Computed values

Bi4SnTe7 [P-3m1]; DFT (r2SCAN); band gap E_g neglecting spin-orbit coupling (r2SCAN): 0.68 eV
LiCaNpO5 [C2/c]; DFT (r2SCAN); hole effective mass along [010]: 2.0 m_e; m_h* (18° from a): 2.2 m_e; hole effective mass at 18 degrees from the direction perpendicular to the ab plane: 4.5 m_e
La2(CN2)NCl [Cmmm]; DFT (r2SCAN); single-crystal elastic constant C44: 15.7 GPa; single-crystal elastic constant C55: 15.5 GPa; single-crystal elastic constant C66: 37.3 GPa
C8H12O4S [P21]; r2SCAN+rVV10; C 2p orbital occupancy per atom: 2.6; occupied C 2p band centre relative to the VBM: -5.37 eV; H 1s orbital occupancy per atom: 0.7; occupied H 1s band centre relative to the VBM: -5.10 eV; O 2p orbital occupancy per atom: 4.5; occupied O 2p band centre relative to the VBM: -4.14 eV